mBEEF run on rhombohedral Mg4Ge3Se5Te2 (R3m) finished: electron band mass = 0.26 mₑ
PBEsol run on monoclinic Pb5ZnSe6 (C2/m), ε_[001] = +2%, uniaxial finished: electron band mass = 0.15 mₑ